DFT-r2SCAN gives Mg5Rh6Y in Cmmm a real permittivity ε′ at 633 nm of -5.7 and an ε2 at 633 nm of 15.
DFT-r2SCAN predicts that AlGa2La3 in P4/mmm has a real permittivity ε′ at 633 nm of -3.0 and an ε2 at 633 nm of 21.
DFT-r2SCAN gives Ba2Ag3Zn4Al in P-4m2 a real permittivity ε′ at 633 nm of -14 and an ε2 at 633 nm of 13.
DFT-r2SCAN gives Sc2IrGa6 in Cmmm a real permittivity ε′ at 633 nm of 0.35 and an ε2 at 633 nm of 19.
DFT-r2SCAN predicts that Ga3Ir4Sr2Zn in P-4m2 has a real permittivity ε′ at 633 nm of -1.2 and an ε2 at 633 nm of 22.
DFT-r2SCAN gives AgAu2Mg4 in R-3m a real permittivity ε′ at 633 nm of -15 and an ε2 at 633 nm of 10.
DFT-r2SCAN predicts that AgCa4Pt2 in R-3m has a real permittivity ε′ at 633 nm of -6.5 and an ε2 at 633 nm of 18.
DFT-r2SCAN gives Fe6LaSi6 in P6/mmm a real permittivity ε′ at 633 nm of 8.2 and an ε2 at 633 nm of 19.